SiTe (Cmc21), (010) surface, ending in Te over Si by r2SCAN+rVV10 => surface energy 0.2 J/m2
Zn2InGaO5 (10-10) (P63/mmc, #194), Zn2O3-terminated, with In2Ga2O4 beneath by r2SCAN meta-GGA => surface energy 1.1 J/m2
YbRh2Ge2 (101) (I4/mmm, #139), terminated by half a layer of Yb, with Rh beneath by r2SCAN meta-GGA => surface energy 1.6 J/m2
CaNbO3 (001) (Pnma, #62), terminated by 2 O, with O beneath by r2SCAN meta-GGA => surface energy 1.4 J/m2
Ca5Pd2 (110) (C2/c, #15), Ca-terminated, with Pd beneath by r2SCAN meta-GGA => surface energy 0.7 J/m2
Cr3S4-type FeTi2S4 (C2/m), (100) surface, ending in half a plane of Fe over S by r2SCAN meta-GGA => surface energy 0.7 J/m2
Ag2GeSe2S (110) (Cmc21, #36), SeS-terminated, with Ge beneath by r2SCAN+rVV10 => surface energy 0.4 J/m2
Tm2ReB6 (041) (Pbam, #55), B-terminated, with 2 B beneath by r2SCAN meta-GGA => surface energy 2.5 J/m2